Computed values

Within HISS, the (010) surface of barytocalcite BaC2CaO6 (thickness t = 7.8 Å) (remark: doubtful: it includes the strain energy of another functional's geometry) is found to have a surface energy per unit area of 0.80 J/m^2.

The (110) surface of Ba2Pt3 (Cmce) (7.3 Å film) was studied in r2SCAN+D3(BJ), where its surface energy per unit area equals 1.18 J/m^2.

The (001) surface of LiO6Si2Ti (C2/c) (thickness t = 9.9 Å) was studied in MACE-MPA-0+D3(BJ) (machine-learned potential), where its surface energy per unit area equals 1.64 J/m^2.

Within r2SCAN+D3(BJ)+SOC, the (001) surface of GePtSr (P2_13) (thickness t = 6.6 Å) is found to have a surface energy per unit area of 1.26 J/m^2.

The (10-10) surface of La6In2Al (P-62m) (21.9 Å film) was studied in r2SCAN+SOC, where its surface energy per unit area equals 0.87 J/m^2.

Within DFT-LDA, the (110) surface of Ba3Pd2Zn4 (C2/m) (thickness t = 8.3 Å) is found to have a surface energy per unit area of 1.08 J/m^2.

Within optB88-vdW, the (110) surface of TiRu2Si (Fm-3m) (6.3 Å film) (remark: doubtful: it includes the strain energy of another functional's geometry) is found to have a surface energy per unit area of 2.55 J/m^2.

The (101) surface of Zr4ZnSb (P4/mcc) (8.6 Å film) was studied in PET-MAD-S 1.6 (machine-learned potential), where its surface energy per unit area equals 1.52 J/m^2.

The (010) surface of α-OsP4 (thickness t = 14.0 Å) was studied in r2SCAN+SOC (remark: doubtful: it includes the strain energy of another functional's geometry), where its surface energy per unit area equals 1.63 J/m^2.

The (001) surface of Mg3N3W (Cmcm) (thickness t = 6.6 Å) was studied in vdW-DF-cx (remark: doubtful: it includes the strain energy of another functional's geometry), where its surface energy per unit area equals 1.35 J/m^2.

Within PET-OMat-S (machine-learned potential), the (0001) surface of Cl3Pu (P6_3/m) (thickness t = 6.2 Å) is found to have a surface energy per unit area of 0.30 J/m^2.

Within optB88-vdW, the (100) surface of CuRh3 (I4/mmm) (thickness t = 9.3 Å) (remark: doubtful: it includes the strain energy of another functional's geometry) is found to have a surface energy per unit area of 2.32 J/m^2.

The (10-10) surface of AsCuMg (P6_3mc) (thickness t = 14.2 Å) was studied in vdW-DF (remark: doubtful: it includes the strain energy of another functional's geometry), where its surface energy per unit area equals 0.94 J/m^2.

The (110) surface of Al7Ti3 (C2/m) (thickness t = 3.7 Å) was studied in GGA-PBEsol, where its surface energy per unit area equals 1.93 J/m^2.

Within HSE06 hybrid DFT, the (010) surface of Ag3CaGa3 (P2_1/m) (thickness t = 4.4 Å) (remark: doubtful: it includes the strain energy of another functional's geometry) is found to have a surface energy per unit area of 0.75 J/m^2.

The (010) surface of B2MoNi (P2_1/m) (thickness t = 7.6 Å) was studied in r2SCAN meta-GGA, where its surface energy per unit area equals 3.27 J/m^2.